First-principles data

Zr in place of one Ta atom 3.3 Å below the N-terminated ε-TaN(10-11) surface | RPBE on rescaled rev-vdW-DF2 geometries (remark: the same calculation in rev-vdW-DF2 missed its lab check on pure metals) | E_f(Zr_Ta) with respect to solid Zr and Ta: -0.55 eV
amorphous oxide with a metal composition of In:Ga:Zn = 1:4:1, O atom (bonded to 3 In and 1 Ga; 2.94 Å from the defect) at interstitial H (charge -1; as a hydroxyl; nearest metals Ga at 2.5 Å, Zn at 2.7 Å, In at 2.7 Å, Ga at 3.0 Å and In at 3.0 Å) | r²SCAN (remark: not checked against measurements; a learned potential made the glass; it may ionize in a larger cell; metals trap two of the electrons, and in HSE06 such forms are almost never as stable as charge +1; includes a lasting rearrangement of the glass; without the cell's charged background, about 0.2 eV higher per unit of positive charge; with the core hole its sign may differ) | initial-state O 1s binding energy relative to the average for oxygen in the defect-free film: -0.09 eV | defect-induced initial-state shift in the O 1s binding energy of the same atom: -0.26 eV